CaPdAu$_{6}$ (P4/mmm) by r2SCAN => imaginary dielectric function ε$_{2}$ (interband only) at 3 eV 8.0, imaginary dielectric function ε$_{2}$ (interband only) at 5 eV 5.4
Ca$_{2}$Ir$_{2}$Ga$_{3}$Sn (Cm) by r2SCAN => imaginary dielectric function ε$_{2}$ (interband only) at 0.5 eV 43, imaginary dielectric function ε$_{2}$ (interband only) at 0.75 eV 25, imaginary dielectric function ε$_{2}$ (interband only) at 1 eV 24, imaginary dielectric function ε$_{2}$ (interband only) at 1.25 eV 22, imaginary dielectric function ε$_{2}$ (interband only) at 1.5 eV 23, imaginary dielectric function ε$_{2}$ (interband only) at 2 eV 13
terbium iron boride TbFe2B2 (I4/mmm) by r2SCAN => imaginary dielectric function ε$_{2}$ (interband only) at 3 eV 13, imaginary dielectric function ε$_{2}$ (interband only) at 5 eV 8.5
TaMoCo$_{4}$ (F-43m) by r2SCAN => imaginary dielectric function ε$_{2}$ (interband only) at 3 eV 24, imaginary dielectric function ε$_{2}$ (interband only) at 5 eV 10
Ni3Cu2Ge (Cmmm) by r2SCAN => imaginary dielectric function ε$_{2}$ (interband only) at 0.5 eV 65, imaginary dielectric function ε$_{2}$ (interband only) at 0.75 eV 41, imaginary dielectric function ε$_{2}$ (interband only) at 1 eV 33, imaginary dielectric function ε$_{2}$ (interband only) at 1.25 eV 32, imaginary dielectric function ε$_{2}$ (interband only) at 1.5 eV 28, imaginary dielectric function ε$_{2}$ (interband only) at 2 eV 20
HoNiC$_{2}$ (Amm2) by r2SCAN => imaginary dielectric function ε$_{2}$ (interband only) at 3 eV 8.6, imaginary dielectric function ε$_{2}$ (interband only) at 5 eV 5.4
Ag$_{4}$InP$_{10}$ (R3m) by r2SCAN => imaginary dielectric function ε$_{2}$ (interband only) at 0.5 eV 6.6, imaginary dielectric function ε$_{2}$ (interband only) at 0.75 eV 3.7, imaginary dielectric function ε$_{2}$ (interband only) at 1 eV 2.4, imaginary dielectric function ε$_{2}$ (interband only) at 1.25 eV 1.7, imaginary dielectric function ε$_{2}$ (interband only) at 1.5 eV 2.0, imaginary dielectric function ε$_{2}$ (interband only) at 2 eV 5.6
Mg$_{3}$GaBi$_{2}$ (C2/m) by r²SCAN+rVV10 => imaginary dielectric function ε$_{2}$ (interband only) at 0.5 eV 27, imaginary dielectric function ε$_{2}$ (interband only) at 0.75 eV 29, imaginary dielectric function ε$_{2}$ (interband only) at 1 eV 25, imaginary dielectric function ε$_{2}$ (interband only) at 1.25 eV 30, imaginary dielectric function ε$_{2}$ (interband only) at 1.5 eV 35, imaginary dielectric function ε$_{2}$ (interband only) at 2 eV 35
Ca2LaGaO (P4/mmm) by r2SCAN => imaginary dielectric function ε$_{2}$ (interband only) at 3 eV 8.8, imaginary dielectric function ε$_{2}$ (interband only) at 5 eV 6.7
Sr$_{2}$Au$_{15}$In$_{2}$ (R-3m) by r2SCAN => imaginary dielectric function ε$_{2}$ (interband only) at 0.5 eV 119, imaginary dielectric function ε$_{2}$ (interband only) at 0.75 eV 60, imaginary dielectric function ε$_{2}$ (interband only) at 1 eV 38, imaginary dielectric function ε$_{2}$ (interband only) at 1.25 eV 24, imaginary dielectric function ε$_{2}$ (interband only) at 1.5 eV 17, imaginary dielectric function ε$_{2}$ (interband only) at 2 eV 10
MnCoAl$_{5}$ (P4/mmm) by r2SCAN => imaginary dielectric function ε$_{2}$ (interband only) at 0.5 eV 30, imaginary dielectric function ε$_{2}$ (interband only) at 0.75 eV 21, imaginary dielectric function ε$_{2}$ (interband only) at 1 eV 26, imaginary dielectric function ε$_{2}$ (interband only) at 1.25 eV 23, imaginary dielectric function ε$_{2}$ (interband only) at 1.5 eV 23, imaginary dielectric function ε$_{2}$ (interband only) at 2 eV 20
Ir2NbGa (I4/mmm) by r2SCAN => imaginary dielectric function ε$_{2}$ (interband only) at 0.5 eV 31, imaginary dielectric function ε$_{2}$ (interband only) at 0.75 eV 30, imaginary dielectric function ε$_{2}$ (interband only) at 1 eV 26, imaginary dielectric function ε$_{2}$ (interband only) at 1.25 eV 25, imaginary dielectric function ε$_{2}$ (interband only) at 1.5 eV 26, imaginary dielectric function ε$_{2}$ (interband only) at 2 eV 23
Y2Pd15Ag2 (R-3m) by r2SCAN => imaginary dielectric function ε$_{2}$ (interband only) at 0.5 eV 88, imaginary dielectric function ε$_{2}$ (interband only) at 0.75 eV 57, imaginary dielectric function ε$_{2}$ (interband only) at 1 eV 43, imaginary dielectric function ε$_{2}$ (interband only) at 1.25 eV 30, imaginary dielectric function ε$_{2}$ (interband only) at 1.5 eV 23, imaginary dielectric function ε$_{2}$ (interband only) at 2 eV 17
ZrCu$_{2}$Al$_{5}$ (I4/mmm) by r2SCAN => imaginary dielectric function ε$_{2}$ (interband only) at 0.5 eV 33, imaginary dielectric function ε$_{2}$ (interband only) at 0.75 eV 23, imaginary dielectric function ε$_{2}$ (interband only) at 1 eV 30, imaginary dielectric function ε$_{2}$ (interband only) at 1.25 eV 30, imaginary dielectric function ε$_{2}$ (interband only) at 1.5 eV 30, imaginary dielectric function ε$_{2}$ (interband only) at 2 eV 25
Y$_{3}$Ag$_{2}$Ga (P4/mmm) by r2SCAN => imaginary dielectric function ε$_{2}$ (interband only) at 0.5 eV 68, imaginary dielectric function ε$_{2}$ (interband only) at 0.75 eV 48, imaginary dielectric function ε$_{2}$ (interband only) at 1 eV 26, imaginary dielectric function ε$_{2}$ (interband only) at 1.25 eV 22, imaginary dielectric function ε$_{2}$ (interband only) at 1.5 eV 23, imaginary dielectric function ε$_{2}$ (interband only) at 2 eV 15
MnS$_{2}$ (Fd-3m) by r2SCAN => imaginary dielectric function ε$_{2}$ (interband only) at 3 eV 11, imaginary dielectric function ε$_{2}$ (interband only) at 5 eV 5.7
TiTa$_{2}$Nb$_{2}$B$_{6}$ (Cmmm) by r2SCAN => imaginary dielectric function ε$_{2}$ (interband only) at 0.5 eV 61, imaginary dielectric function ε$_{2}$ (interband only) at 0.75 eV 45, imaginary dielectric function ε$_{2}$ (interband only) at 1 eV 37, imaginary dielectric function ε$_{2}$ (interband only) at 1.25 eV 32, imaginary dielectric function ε$_{2}$ (interband only) at 1.5 eV 26, imaginary dielectric function ε$_{2}$ (interband only) at 2 eV 19
Sr2CaYS4 (P2/m) by r2SCAN => imaginary dielectric function ε$_{2}$ (interband only) at 3 eV 0.16, imaginary dielectric function ε$_{2}$ (interband only) at 5 eV 4.2
La$_{5}$PdZn$_{4}$ (P4/mmm) by r2SCAN => imaginary dielectric function ε$_{2}$ (interband only) at 0.5 eV 62, imaginary dielectric function ε$_{2}$ (interband only) at 0.75 eV 41, imaginary dielectric function ε$_{2}$ (interband only) at 1 eV 37, imaginary dielectric function ε$_{2}$ (interband only) at 1.25 eV 27, imaginary dielectric function ε$_{2}$ (interband only) at 1.5 eV 25, imaginary dielectric function ε$_{2}$ (interband only) at 2 eV 19
LaNi$_{2}$Al (Pmma) by r2SCAN => imaginary dielectric function ε$_{2}$ (interband only) at 0.5 eV 83, imaginary dielectric function ε$_{2}$ (interband only) at 0.75 eV 63, imaginary dielectric function ε$_{2}$ (interband only) at 1 eV 38, imaginary dielectric function ε$_{2}$ (interband only) at 1.25 eV 31, imaginary dielectric function ε$_{2}$ (interband only) at 1.5 eV 24, imaginary dielectric function ε$_{2}$ (interband only) at 2 eV 16
In (Cmcm) by r2SCAN => imaginary dielectric function ε$_{2}$ (interband only) at 3 eV 3.8, imaginary dielectric function ε$_{2}$ (interband only) at 5 eV 1.0
ScRh$_{2}$Ga (Fm-3m) by r2SCAN => imaginary dielectric function ε$_{2}$ (interband only) at 0.5 eV 42, imaginary dielectric function ε$_{2}$ (interband only) at 0.75 eV 46, imaginary dielectric function ε$_{2}$ (interband only) at 1 eV 40, imaginary dielectric function ε$_{2}$ (interband only) at 1.25 eV 32, imaginary dielectric function ε$_{2}$ (interband only) at 1.5 eV 26, imaginary dielectric function ε$_{2}$ (interband only) at 2 eV 19
CaCoGe$_{2}$ (Cmcm) by r2SCAN => imaginary dielectric function ε$_{2}$ (interband only) at 0.5 eV 41, imaginary dielectric function ε$_{2}$ (interband only) at 0.75 eV 24, imaginary dielectric function ε$_{2}$ (interband only) at 1 eV 29, imaginary dielectric function ε$_{2}$ (interband only) at 1.25 eV 22, imaginary dielectric function ε$_{2}$ (interband only) at 1.5 eV 17, imaginary dielectric function ε$_{2}$ (interband only) at 2 eV 12
Y$_{5}$Bi$_{4}$As (I4/mmm) by r²SCAN+rVV10 => imaginary dielectric function ε$_{2}$ (interband only) at 0.5 eV 8.0, imaginary dielectric function ε$_{2}$ (interband only) at 0.75 eV 2.7, imaginary dielectric function ε$_{2}$ (interband only) at 1 eV 7.4, imaginary dielectric function ε$_{2}$ (interband only) at 1.25 eV 14, imaginary dielectric function ε$_{2}$ (interband only) at 1.5 eV 13, imaginary dielectric function ε$_{2}$ (interband only) at 2 eV 12